{"compound": "Sr2Cu2ZrS5", "space_group": "C2/m", "system": "T/K = 300", "method": "r²SCAN", "single-grain lattice thermal conductivity κ_l (a axis, 100 nm grain) [W/(m·K)]": 1.1, "lattice contribution to the thermal conductivity along b within one grain of size 100 nm [W/(m·K)]": 2.6, "single-grain lattice thermal conductivity κ_l (c axis, 100 nm grain) [W/(m·K)]": 0.91}